Within r2SCAN, Ni₇Mn in Fm-3m (remark: not an altermagnet) is found to have a degree of spin polarisation of a current flowing in the best direction of 0.00 %, a maximum altermagnetic splitting ΔE_max of 0.00 eV and an average AM spin splitting of 0.000 eV.
Within r2SCAN, Al₃Ni₂Sc₃ in P-62m is found to have a calculated energy gap of 0.00 eV.
Bi₂Ba₄O in I4mm was studied in r2SCAN+rVV10, where its net spin moment equals 0.00 μB/atom.
Within r2SCAN, MgSiAsP in Cc is found to have a rigidity modulus of 35 GPa and an elastic modulus (E) of 90 GPa.
Within r2SCAN, Pd₃Mn₂ in Cmmm is found to have a r²SCAN-calculated μ_0M_s of 0.00 T.
Within r2SCAN, Sr₂BaO₃ in Fddd is found to have a ρ of 5.39 g/cc, a signed distance to the hull of all other phases (positive above) of 22 meV per atom and a crystal binding energy relative to isolated atoms of 5.24 eV/atom.
Within r2SCAN+DMFT at 600 K with a fixed double counting, paramagnetic, Ga₂Fe₃Mn₃ in Pmmm is found to have a DMFT gap in the paramagnetic phase of 0.0 eV, a max. local √⟨m_z²⟩ (DMFT) of 3.16 μ_B and a largest long-time local moment (z component, paramagnetic DMFT) of 2.76 μ_B.
Within r2SCAN, the AlFe₅Mn₂ (100) surface in P4/mmm is found to have a surface energy γ of 2.27 J/m².